According to Boltzmann equation in r2SCAN+U, orthorhombic VPO₄ (Cmcm) (remark: without scattering by spins) has a ratio of the best direction's lattice thermal conductivity to the worst's at 600 K by the Boltzmann equation in r2SCAN+U of 1.39, a lattice thermal conductivity in its worst direction at 600 K by the Boltzmann equation in r2SCAN+U of 8.54 W/(m K) and a mean lattice thermal conductivity in r2SCAN+U at 600 K of 9.84 W/(m K).

At the Boltzmann equation in r2SCAN+U level, LaCrO3 (Pnma) (remark: without scattering by spins) shows a ratio of the best direction's lattice thermal conductivity to the worst's at 600 K by the Boltzmann equation in r2SCAN+U of 1.26, a lattice thermal conductivity in its worst direction at 600 K by the Boltzmann equation in r2SCAN+U of 2.73 W/(m K) and a mean lattice thermal conductivity in r2SCAN+U at 600 K of 3.18 W/(m K).

According to Boltzmann equation in r2SCAN+U, Cr₂SiO₄ (Fddd) (remark: without scattering by spins) has a ratio of the best direction's lattice thermal conductivity to the worst's at 600 K by the Boltzmann equation in r2SCAN+U of 2.91, a lattice thermal conductivity in its worst direction at 600 K by the Boltzmann equation in r2SCAN+U of 3.14 W/(m K) and a mean lattice thermal conductivity in r2SCAN+U at 600 K of 6.29 W/(m K).